DFT results

Calculations on C12H10Cl2ZnN2O4 (P-1) (+3% [100] uniaxial strain) with HSE06+D3 yield a calculated Eg (direct) of 4.005 eV, a strain energy Es of 0.570 meV per atom and a uniaxial stress (tension positive) of 0.747 GPa.

Calculations on Cu2GaAlSe4 (Aem2) (+3.6% equibiaxial strain in (001)) with hybrid DFT (HSE06) yield a calculated Eg (direct) of 0.851 eV.

Calculations on AgInTeS (I212121) (-2% [100] uniaxial strain) with HSE06@PBE yield a calculated Eg (direct) of 1.022 eV.

With DFT (PBEsol), we obtain for ZrTiPd2Si2 (R3m) (+2.4% biaxial strain in the (11-20) plane) a calculated Eg (direct) of 0.957 eV.